tetragonal Zn2Ca2Sr3Ba5 [No. 107], ordered, space group I4mm, 53% unlike pairs / HSE12s+SOC / computed band gap: 0.00 eV
tetragonal CoCr2Ge [No. 123] / HSE03 / computed band gap: 0.00 eV
monoclinic Pb6S2SeTe3 [No. 12], (001) plane strained biaxially by +1.5%, remaining dimensions unchanged / HSE / computed band gap: 1.13 eV
TiCrIrZn [F-43m] / rSCAN / computed band gap: 0.00 eV
Cr3Si-type Nb3Si, uniaxial [001] strain of +2.4% / AM05 / computed band gap: 0.00 eV [lab value: unstrained Nb3Si (A15, Pm-3n): band gap = 0 eV (a metal, no gap)]
alpha-SnS [No. 62], (001) biaxial strain, ε = -1.6% / HSE / computed band gap: 1.36 eV [lab value: unstrained SnS (Pnma): band gap = 1.09 eV (300 K, indirect)]
cubic ZnPtVLi [No. 216], lattice fixed to that of LiNbPtZn / HSE12s / computed band gap: 0.62 eV
trigonal Cu2RbCsSbP [No. 164] / GGA-PBEsol / computed band gap: 0.00 eV
tetragonal Pd18Ta2InCd3 [No. 107] / HSE / computed band gap: 0.00 eV
hexagonal Al3Pt2 [No. 194], at 9 GPa / M06-SX / computed band gap: 0.00 eV
YbOCl [R-3m] / HSE06+D3 (remark: 4f levels left out) / computed band gap: 6.07 eV
monoclinic C6H5ClN2O2 [No. 7], at 2 GPa / revPBE0 / computed band gap: 2.73 eV
orthorhombic ordered AlP0.2As0.8 [No. 44], lattice fixed to that of Ga5PAs4 / LAK / computed band gap: 2.12 eV
NbV4Ir [F-43m], on the lattice of NbV4Co / r2SCAN+rVV10 / computed band gap: 0.00 eV
trigonal CdCrO6I [No. 162] / HSE / computed band gap: 0.00 eV
orthorhombic MnMg3O4 [No. 47], (010) biaxial strain, ε = +0.8% / HSE / computed band gap: 3.80 eV